First-principles data

Calculations on Pd$_{14}$FeNb in P4/mmm, tetragonal with r²SCAN yield a mean Bader charge on niobium atoms of 1.58 e, a mean Bader charge on iron atoms of 0.88 e and a mean Bader charge on palladium atoms of -0.18 e. Calculations on ZnMg$_{11}$Y in C2/m, monoclinic with r²SCAN yield a mean Bader charge on yttrium atoms of 1.34 e, a mean Bader charge on magnesium atoms of 0.75 e and a mean Bader charge on zinc atoms of -4.99 e. With r2SCAN+rVV10, we obtain for Au$_{4}$Mg$_{2}$Sr$_{2}$Ba$_{3}$ in P$\bar{3}$m1, trigonal a mean Bader charge on barium atoms of 1.20 e, a mean Bader charge on strontium atoms of 1.05 e, a mean Bader charge on magnesium atoms of 1.09 e and a mean Bader charge on gold atoms of -1.97 e. Calculations on RbSrZnCl5 in C2/c with r2SCAN+rVV10 yield a mean Bader charge on rubidium atoms of 0.88 e, a mean Bader charge on strontium atoms of 1.63 e, a mean Bader charge on zinc atoms of 1.19 e and a mean Bader charge on chlorine atoms of -0.74 e. Calculations on CuPdSb$_{2}$ in P$\bar{3}$m1, trigonal with r²SCAN yield a mean Bader charge on palladium atoms of -0.50 e, a mean Bader charge on copper atoms of 0.06 e and a mean Bader charge on antimony atoms of 0.22 e. Calculations on K2LiNpS4 in P2/m with r²SCAN yield a mean Bader charge on potassium atoms of 0.81 e, a mean Bader charge on lithium atoms of 0.91 e, a mean Bader charge on neptunium atoms of 2.05 e and a mean Bader charge on sulfur atoms of -1.14 e. With r2SCAN+rVV10, we obtain for C$_{6}$H$_{16}$GaNO in P2$_{1}$, monoclinic a mean Bader charge on nitrogen atoms of -1.19 e, a mean Bader charge on hydrogen atoms of 0.04 e, a mean Bader charge on gallium atoms of 1.51 e, a mean Bader charge on carbon atoms of 0.04 e and a mean Bader charge on oxygen atoms of -1.23 e. Calculations on PuTe in Pm$\bar{3}$m, cubic with r2SCAN+rVV10 yield a mean Bader charge on plutonium atoms of 1.13 e and a mean Bader charge on tellurium atoms of -1.13 e. Calculations on RuPd4Zn5 in Pmmm with r²SCAN yield a mean Bader charge on ruthenium atoms of -0.34 e, a mean Bader charge on palladium atoms of -0.47 e and a mean Bader charge on zinc atoms of 0.44 e. Calculations on UInBa$_{2}$O$_{6}$ in I4/m, tetragonal with r2SCAN+U yield a mean Bader charge on barium atoms of 1.59 e, a mean Bader charge on indium atoms of 1.96 e, a mean Bader charge on uranium atoms of 2.75 e and a mean Bader charge on oxygen atoms of -1.32 e. With r²SCAN, we obtain for Ta$_{3}$GdO$_{9}$ in Pnma, orthorhombic a mean Bader charge on gadolinium atoms of 2.25 e, a mean Bader charge on tantalum atoms of 3.05 e and a mean Bader charge on oxygen atoms of -1.27 e. Calculations on Ru$_{3}$FeV in P$\bar{1}$, triclinic with r²SCAN yield a mean Bader charge on vanadium atoms of 1.09 e, a mean Bader charge on iron atoms of 0.25 e and a mean Bader charge on ruthenium atoms of -0.45 e. With r²SCAN, we obtain for Ba$_{5}$Si$_{4}$ in C2/m, monoclinic a mean Bader charge on barium atoms of 1.09 e and a mean Bader charge on silicon atoms of -1.36 e. Calculations on MnEr$_{2}$C$_{4}$ in P$\bar{1}$, triclinic with r²SCAN yield a mean Bader charge on erbium atoms of 1.82 e, a mean Bader charge on manganese atoms of 0.86 e and a mean Bader charge on carbon atoms of -1.12 e. With r²SCAN, we obtain for Au$_{2}$Pd$_{8}$Se in Imm2, orthorhombic a mean Bader charge on palladium atoms of 0.04 e, a mean Bader charge on gold atoms of -0.20 e and a mean Bader charge on selenium atoms of 0.08 e. Calculations on SbTe$_{2}$ in Cmce, orthorhombic with r2SCAN+rVV10 yield a mean Bader charge on antimony atoms of 0.54 e and a mean Bader charge on tellurium atoms of -0.27 e. With r²SCAN, we obtain for AlZnPd$_{6}$ in Cmmm, orthorhombic a mean Bader charge on palladium atoms of -0.41 e, a mean Bader charge on zinc atoms of 0.55 e and a mean Bader charge on aluminum atoms of 1.92 e. Calculations on Zn$_{5}$Ti in Cmmm, orthorhombic with r²SCAN yield a mean Bader charge on titanium atoms of 1.21 e and a mean Bader charge on zinc atoms of -0.24 e. With r²SCAN, we obtain for Sc2MgNi2 in P4/mbm a mean Bader charge on scandium atoms of 1.45 e, a mean Bader charge on magnesium atoms of 1.26 e and a mean Bader charge on nickel atoms of -2.08 e. With r²SCAN, we obtain for Ir$_{3}$Hf$_{2}$Si in R$\bar{3}$m, rhombohedral a mean Bader charge on hafnium atoms of 1.75 e, a mean Bader charge on iridium atoms of -1.44 e and a mean Bader charge on silicon atoms of 0.83 e. With r²SCAN, we obtain for SnTlCaNa in F$\bar{4}$3m, cubic a mean Bader charge on sodium atoms of 0.79 e, a mean Bader charge on calcium atoms of 1.33 e, a mean Bader charge on thallium atoms of -0.59 e and a mean Bader charge on tin atoms of -1.53 e. Calculations on In$_{4}$ZnPt in P4/mmm, tetragonal with r²SCAN yield a mean Bader charge on platinum atoms of -1.31 e, a mean Bader charge on zinc atoms of -0.35 e and a mean Bader charge on indium atoms of 0.41 e. Calculations on Cu$_{2}$Pt$_{3}$Y in P6/mmm, hexagonal with r²SCAN yield a mean Bader charge on yttrium atoms of 1.94 e, a mean Bader charge on platinum atoms of -0.73 e and a mean Bader charge on copper atoms of 0.13 e. With r2SCAN+U+rVV10, we obtain for Co$_{2}$RbSbCl$_{8}$ in R$\bar{3}$, rhombohedral a mean Bader charge on rubidium atoms of 0.90 e, a mean Bader charge on cobalt atoms of 1.22 e, a mean Bader charge on antimony atoms of 1.72 e and a mean Bader charge on chlorine atoms of -0.63 e. Calculations on C12H14O5S in P-1 with r2SCAN+rVV10 yield a mean Bader charge on carbon atoms of 0.17 e, a mean Bader charge on hydrogen atoms of 0.08 e, a mean Bader charge on oxygen atoms of -1.28 e and a mean Bader charge on sulfur atoms of 3.25 e. With r²SCAN, we obtain for In$_{2}$IrRh in P4/mmm, tetragonal a mean Bader charge on rhodium atoms of -0.64 e, a mean Bader charge on iridium atoms of -0.98 e and a mean Bader charge on indium atoms of 0.81 e. Calculations on CrEuH$_{5}$ in Pnma, orthorhombic with r²SCAN yield a mean Bader charge on europium atoms of 1.56 e, a mean Bader charge on chromium atoms of 1.18 e and a mean Bader charge on hydrogen atoms of -0.55 e. With r²SCAN, we obtain for Pt$_{2}$LaSrAs$_{2}$ in P$\bar{3}$m1, trigonal a mean Bader charge on strontium atoms of 1.46 e, a mean Bader charge on lanthanum atoms of 1.73 e, a mean Bader charge on platinum atoms of -0.98 e and a mean Bader charge on arsenic atoms of -0.61 e. Calculations on NaK$_{4}$F$_{6}$ in R$\bar{3}$c, rhombohedral with r²SCAN yield a mean Bader charge on potassium atoms of 0.88 e, a mean Bader charge on sodium atoms of 0.89 e and a mean Bader charge on fluorine atoms of -0.74 e. Calculations on CsLiSO$_{3}$·2H$_{2}$O in Cm, monoclinic with r²SCAN yield a mean Bader charge on cesium atoms of 0.90 e, a mean Bader charge on lithium atoms of 0.90 e, a mean Bader charge on hydrogen atoms of 0.63 e, a mean Bader charge on sulfur atoms of 2.59 e and a mean Bader charge on oxygen atoms of -1.38 e. Calculations on Ga$_{4}$AuPt$_{3}$Ca$_{2}$ in P$\bar{4}$m2, tetragonal with r²SCAN yield a mean Bader charge on calcium atoms of 1.47 e, a mean Bader charge on platinum atoms of -1.36 e, a mean Bader charge on gold atoms of -0.82 e and a mean Bader charge on gallium atoms of 0.49 e. Calculations on B2 HgLa with r²SCAN yield a mean Bader charge on lanthanum atoms of 1.30 e and a mean Bader charge on mercury atoms of -1.30 e.